First-principles data

DFT-r2SCAN predicts that the cubic In4GeS4 (100) surface in Pa-3 has a surface energy per unit area of 0.6 J/m².

DFT-r2SCAN predicts that the (102) surface of ThMg in P4/nmm has a surface energy per unit area of 1.0 J/m².

DFT-r2SCAN predicts that the orthorhombic Ta6Mo5Ir (100) surface in Immm has a surface energy per unit area of 3.0 J/m².

DFT-r2SCAN gives the tetragonal Mn6AlSi (113) surface in P4/mmm a surface energy per unit area of 2.0 J/m².

DFT-r2SCAN predicts that the (011) surface of Ag2W2O7 in P-1 has a surface energy per unit area of 0.5 J/m².

DFT-r2SCAN predicts that the hexagonal YMgCd (11-21) surface in P-62m has a surface energy per unit area of 1.0 J/m².

DFT-r2SCAN predicts that the cubic Ba6HfO8 (100) surface in Fm-3m has a surface energy per unit area of 0.5 J/m².

DFT-r2SCAN predicts that the (101) surface of RaSrTi2O6 in P4/mmm has a surface energy per unit area of 0.9 J/m².

r²SCAN+rVV10 predicts that the rhombohedral Fe5Ir3 (0001) surface in R-3m has a surface energy per unit area of 2.7 J/m².

DFT-r2SCAN predicts that the (001) surface of BaMg5Al2 in Immm has a surface energy per unit area of 0.8 J/m².

DFT-r2SCAN predicts that the rhombohedral Y2Ni2Se (0001) surface in R-3m has a surface energy per unit area of 1.1 J/m².

DFT-r2SCAN gives the orthorhombic Y3Ru2Ga9 (123) surface in Immm a surface energy per unit area of 1.3 J/m².

r²SCAN+rVV10 predicts that the (110) surface of Hg2BeTe3 in Cmc21 has a surface energy per unit area of 0.3 J/m².

r²SCAN+rVV10 predicts that the zinc blende CdSe (110) surface has a surface energy per unit area of 0.5 J/m².

r²SCAN+rVV10 predicts that the rhombohedral In3Te (10-17) surface in R-3m has a surface energy per unit area of 0.5 J/m².

DFT-r2SCAN predicts that the monoclinic BaGa2O4 (010) surface in P2_1/m has a surface energy per unit area of 0.6 J/m².